Computed values

Cu(111) (clean surface), ordered monolayer of the phosphonic acid C18H39O3P (R-PO(OH)2 → RPO3* + H2, R = octadecyl), molecular coverage 5.21 nm⁻², 2 per periodic cell | optB88-vdW on rev-vdW-DF2 geometries (remark: this kind of calculation missed its lab check; such changes were mostly too negative; noisy by about 0.05 eV; includes a rearrangement of the surface) | change in work function on coating -0.54 eV
aqueous cleavage of the As-O bond of As(OH)2-OAs(OH)2 (a cluster model of the native oxide of a III-V compound of As) by F⁻, with 3 extra explicit water molecules and 1 M etchant, via an associative route | ωB97M-V/C-PCM//B3LYP-D4 (remark: this method missed its lab check; the change with temperature is unreliable) | log10 of the Eyring rate per bond in s⁻¹ (80 °C, 1 mol/L of etchant) 3.6
gas-phase reaction BMe2(hfac) → BMe2 + hfac, hfac: hexafluoroacetylacetonato | PBE0-D3(BJ) (remark: not checked against measurements) | bond dissociation enthalpy at 298 K 538.6 kJ/mol | reaction entropy at 298 K and 1 bar 230 J/(mol K)
wurtzite AlN (P63mc), Ag on Al's site, in its lowest form at each charge | DD-r2SCAN (remark: not checked against measurements) | relaxation volume (charge -2, Fermi level at the valence band top) 11.4 Å³ | relaxation volume (charge -2, Fermi level at the conduction band bottom) -2.6 Å³ | slope of the formation energy with tensile biaxial strain in the (001) plane (charge -2, Fermi level at the valence band top) -447 meV/% | slope of the formation energy with tensile strain under uniaxial stress along [100] (charge -2, Fermi level at the valence band top) -159 meV/%
the reaction MoOCl3(g) + 3/2 H2(g) → Mo(s) + 1/2 O2(g) + 3 HCl(g) | RPBE//rev-vdW-DF2 (remark: this method missed its lab check, putting depositions too far uphill) | electronic reaction energy 3.01 eV | reaction free energy with each gas at 1 bar (200 °C) 2.50 eV | reaction free energy with each gas at 1 bar (300 °C) 2.39 eV | reaction free energy with each gas at 1 bar (400 °C) 2.29 eV
bare Si(100), with buckled dimers (p(2×2)), etch step SOCl2(g) → Cl (on 1 Si) + SOCl (on 1 Si) (SOCl2 breaking its S-Cl bond), 1.18 nm² cell | r2SCAN+rVV10 (remark: its k-points omit Γ, so the gap may be too wide) | highest occupied level of the slab (before the step, relative to vacuum) -5.35 eV | lowest unoccupied level of the slab (before the step, relative to vacuum) -4.90 eV
gas-phase reaction Cr(CO)5(NMe3) → Cr(CO)5 + NMe3 | PBE0-D3(BJ) (remark: this method missed its lab check) | bond dissociation enthalpy at 298 K 123.0 kJ/mol | reaction entropy at 298 K and 1 bar 189 J/(mol K)
molybdenum phosphide (P-6m2), (0001) surface plane, WC-type structure, 15.9 Å slab, with a stepped cut in a cell of 3.24 × 5.60 Å, for the Mo atom 1.53 Å below the outermost atom | r2SCAN | Bader charge 0.72 e | shortest Mo-P distance 2.408 Å
SiO2/Si(001) (model 2), Si dangling bond (backed by three Si, a model of the Pb1 centre) near the interface, 1.1 Å into the Si from interface 2, total charge +1, reaction: Si-H + H in a bond of the channel → bare Si + H2 | r2SCAN + transition-state theory with a kT/h prefactor (remark: one path at one site in one model; the same calculation in HSE06 missed its lab check) | log10 of the zero-point-corrected forward rate per second (at 125 °C) 2.8 | log10 of the zero-point-corrected forward rate per second (at 400 °C) 7.1 | log10 of the zero-point-corrected reverse rate per second (at 125 °C) 6.7 | log10 of the zero-point-corrected reverse rate per second (at 400 °C) 9.5
a-SiO2 with Si-CH3 species at an areal density of 4.1 nm⁻², etch step (*O)3Si(CH3) + HF(g) + HF(g) → (*O)2SiF(CH3) + *OH + HF(g) (HF breaking the Si-O back bond, with a second HF as the proton's relay), initial coordination shell of the reacting Si: 3 O at 1.61, 1.64 and 1.66 Å plus 1 C at 1.84 Å, scissile bond 1.66 Å, supercell area 1.45 nm² | rev-vdW-DF2//r2SCAN+rVV10 (remark: not checked against measurements; one patch of a glass that a learned potential made; one site of one small amorphous model) | co-adsorption energy of both molecules before reaction (negative if bound) -0.91 eV | reaction energy (from the separated reactants to the separated products, at the best site found) -1.82 eV
a-InGaZnO4 at a low density of 5.24 g/cm³, O atom (neighbours In at 2.10 Å (which has 4 O), In at 2.11 Å (6 O), In at 2.15 Å (5 O); 3.28 Å from the defect) at an O vacancy (charge +1; the missing O was bonded to 1 In and 2 Zn; nearest metals Zn at 1.7 Å, In at 2.2 Å, Zn at 2.3 Å, Zn at 3.7 Å and In at 4.0 Å) | HSE06 on r2SCAN geometries (remark: not checked against measurements; a learned potential made the glass; this form is never the stable one in HSE06) | isotropic ¹⁷O hyperfine coupling -70.0 MHz | principal ¹⁷O hyperfine value (smallest in size) -53.0 MHz | principal ¹⁷O hyperfine value (middle in size) -53.0 MHz | principal ¹⁷O hyperfine value (largest in size) -105 MHz
gas-phase electron-impact dissociative ionization e + SO(OH)2 → SO(OH)⁺ + OH + 2e, parent molecule: sulfurous acid | B2GP-PLYP-D3(BJ)//ωB97X-D3(BJ) (remark: not checked against measurements) | thermochemical threshold energy at 0 K 11.81 eV